Computed values

compound; symmetry; case; functional; quadrupole coupling constant e²qQ/h of ⁷⁵As [MHz]; net spin within the atom's Voronoi cell [electrons]
zinc-blende GaAs; F-43m, cubic; Ir interstitial defect, charge +2, spin 1/2, about Cs symmetry, nucleus: As with 1 Ir at 2.44 Å and 3 Ga at 2.48 Å, 2.44 Å from the atom with the most spin; DD-PBE0 on HSE06 geometries; 17.9; 0.127